Computed values

Mg3RuPd2Ga3 [P-62m] by DFT (r2SCAN) => heat of formation -0.49 eV atom⁻¹